First-principles data

AgPdYMg (F-43m), (1 1 0) face, 21.6-Å-thick slab | HSE03 | workfunction: 3.31 eV
InAg2Sr2 (C2/c), (0 1 0) face, 12.2-Å-thick slab | DFT (PBEsol) | workfunction: 2.97 eV
ordered Hf0.5Ti0.5VO4, thin (100)-oriented layer, roughly 10 angstroms thick, using the ordered phase's crystallographic axes, outermost oxygen atoms replaced by selenium | r2SCAN meta-GGA | workfunction: 6.08 eV
TiInAgS3 (Cmcm), (0 1 0) face, 7.6-Å-thick slab | r²SCAN+D3(BJ)-ATM | workfunction: 4.40 eV
AlPt2Y3Mg3 (P-62m), (10-10) face, 19.3-Å-thick slab | mBEEF | workfunction: 3.27 eV
Mg3La3IrPd2 (P-62m), (10-10) surface, 19.4 Å film | DFT (PBEsol) | workfunction: 2.84 eV
ReFeP (Pnma), (010) surface, 7.5 Å film | HSE06 hybrid DFT (remark: doubtful) | workfunction: 4.76 eV
Cu2MnMgS4 (I-42m), (1 0 0) face, 5.3-Å-thick slab | r²SCAN+rVV10 | workfunction: 5.44 eV
Ga3Rh (P42/mnm), (1 0 0) face, 12.9-Å-thick slab | DFT (PBEsol) | workfunction: 4.49 eV
MgTaIrZn (F-43m), (110) surface, 4.4 Å film | r2SCAN meta-GGA (remark: doubtful) | workfunction: 4.06 eV
Nb11Hf (Cmmm), (0 1 0) face, 20.9-Å-thick slab | r2SCAN meta-GGA | workfunction: 4.60 eV
Pb2Lu (I4/mmm), (1 0 0) face, 5.8-Å-thick slab | HSE06 hybrid DFT | workfunction: 3.14 eV
Rh4TiMg3 (R-3m), (11-20) face, 8.7-Å-thick slab | DFT (PBEsol) | workfunction: 4.31 eV
Sn6Au3NiPd2 (C2/m), (1 1 0) face, 8.1-Å-thick slab | optB86b-vdW | workfunction: 4.55 eV
Pd4PtRh, thin (001)-oriented layer, roughly 13 angstroms thick, using the ordered phase's crystallographic axes, outermost palladium atoms replaced by silver | HSE12s (remark: doubtful) | workfunction: 4.42 eV
ZnCo4 (I4/m), (1 0 1) face, 8.9-Å-thick slab | HISS (remark: doubtful: the cells may be in different spin or electronic states, so their differences needn't come from the stated change) | workfunction: 3.83 eV
Ga2CuHf2 (P4/mbm), (1 0 0) face, 12.7-Å-thick slab | HSE06 hybrid DFT | workfunction: 4.09 eV
Mo3W2Nb (Cmmm), (0 1 0) face, 9.5-Å-thick slab | HSE06 hybrid DFT | workfunction: 3.78 eV
V3WSe8 (Cm), atomically thin sheet, 1L | rVV10 | workfunction: 5.58 eV
Y2OBr2, neutral Br vacancy (4-fold site) in a sheet, 20-atom cell | r2SCAN meta-GGA (remark: doubtful) | workfunction: 3.79 eV
MnSc3C3 (Cmcm), (0 0 1) face, 7.0-Å-thick slab | HSE06 hybrid DFT | workfunction: 3.56 eV
HfTi2O (Cmmm), (100) surface, 6.9 Å film | HSEsol+SOC | workfunction: 4.09 eV
Mn2Pt5Zn (Pbam), (100) surface, 8.1 Å film | HSE06 hybrid DFT | workfunction: 4.52 eV
Ti2Ge (I4/mcm), (1 0 1) face, 3.9-Å-thick slab | HSE06 hybrid DFT | workfunction: 3.85 eV
Sr2CaMg3 (P4/mmm), (110) surface, 11.5 Å film | HSE06 hybrid DFT | workfunction: 2.88 eV
PdPt4Co (P4/mmm), (1 1 0) face, 3.8-Å-thick slab | r2SCAN meta-GGA | workfunction: 5.47 eV
LaYPS (R3m), (11-20) surface, 6.1 Å film | HSE06 hybrid DFT | workfunction: 2.88 eV
Mo10W (C2/m), (1 0 0) face, 4.8-Å-thick slab | HSE06 hybrid DFT | workfunction: 4.21 eV
Cu4Au5 (I4/mmm), (0 0 1) face, 7.3-Å-thick slab | SG4 | workfunction: 4.62 eV
CoHfGe2 (P4/nmm), (1 0 0) face, 11.3-Å-thick slab | DFT (PBEsol) | workfunction: 4.34 eV
Cu2Al (P-3m1), (11-20) surface, 8.2 Å film | DFT (PBEsol) | workfunction: 4.70 eV
Pd3Ti2 (Cmcm), (1 1 0) face, 17.8-Å-thick slab | HSE06 hybrid DFT | workfunction: 3.94 eV